First-principles data

Compound, Symmetry, Functional, Result
Ca₂Sc₂O₅, No. 12, WC, me* 0.85 m_0
Li₂MgZnH₆, No. 146, PBEsol, ε(0) 14.6
Sr₂ScSbO₆, No. 12, PBEsol, formation energy per atom -2.82 eV per atom
K₅H₄F, No. 12, HISS, average volume per atom 21.6 Å³ per atom